Computed values

| crystal | symmetry | case | method | remark | result |
|---|---|---|---|---|---|
| InGaS2 | P63mc | - | PET-OMAD-S+D3(BJ) (machine-learned potential) | - | formation energy per atom -0.63 eV/atom |
| Hf5Sn3 | P63/mcm | neutral Sn interstitial, 32-atom cell, Hf-rich | DFT (LDA) | doubtful: it includes the strain energy of another functional's geometry | defect formation enthalpy ΔHf -0.09 eV |
| (11-20)-oriented ordered ScP0.5As0.5 surface | P63/mmc, hexagonal | 9.4 Å thick film | AM05 | doubtful: it includes the strain energy of another functional's geometry | surface energy 1.47 J/m^2 |
| Nb2CuZn3 | P63/mmc, hexagonal | Zn-site Al (Al(Zn)), 1 of 18 replaced | HSE03 | - | average DOS within approximately ±0.4 eV of the Fermi level 0.682 states/eV per atom |
| (010)-oriented Sr2SbSnP surface | P21/m, monoclinic | 13.2 Å thick film | DFT-PBEsol | - | E_vac − E_VBM 3.91 eV |
| Co2Al5 | P63/mmc, hexagonal | Co-site Rh (Rh(Co)) (6-fold site), 1 of 8 replaced | OFR2 | doubtful: the average over energy may be far from the value at the Fermi level itself, and can even change the other way | average DOS within approximately ±0.4 eV of the Fermi level 0.265 states/eV per atom |
| (11-20)-oriented BaAu3Si surface | R3m, rhombohedral | 10.1 Å thick film | DFT-r2SCAN | doubtful: the cells may differ in a second way, such as a distortion that only some of them made, so their differences needn't come from the stated change | average DOS within approximately ±0.2 eV of the Fermi level 0.514 states/eV per atom |
| Y3Pt2Au3 | P31m, trigonal | neutral native Au interstitial (Au(i)), supercell of 24 atoms | DFT-PBEsol | - | average DOS within approximately ±0.4 eV of the Fermi level 0.530 states/eV per atom |